DFT results

Within LAK on r2SCAN geometries, an O atom (bonded to 3 Ga at 1.86 to 1.90 Å) (the 2nd highest in coupling of 3 such) in a-GaZnO (Ga:Zn = 5:1) (pristine structure from quench run 2) (remark: such values missed their lab check; a learned potential made the glass) is found to have an electric quadrupole coupling constant C_Q of the O-17 nucleus of 4.90 MHz. Within r2SCAN+rVV10//rev-vdW-DF2, the reaction Ti(HI)N* → TiN* + HI* on N/Ti-terminated TiN(100) (remark: the same calculation in rev-vdW-DF2 missed its lab check; the top lies below the separated reactants or products) is found to have an activation energy from the adsorbed reactant of 0.38 eV.